{"formula": "AlNa3S3", "sg": "P21/c", "xc": "DFT-r2SCAN", "E(VB) − E(VB−1) [eV]": 0.00}
{"formula": "La5Nb2O12", "sg": "C2/m", "xc": "DFT-HSE06", "magnitude of the largest Nb magnetic moment within atomic spheres [Bohr magnetons]": 0.21}
{"formula": "AgAu2Cu", "sg": "I4/mmm", "xc": "DFT-r2SCAN", "atomic volume [Å3/atom]": 16.0}
{"formula": "Ru2PdGa3", "sg": "P4/mmm", "xc": "DFT-r2SCAN", "Ga 4p PDOS per atom integrated over occupied states": 2.0, "occupied Ga 4p band centre relative to E_F [eV]": -4.21}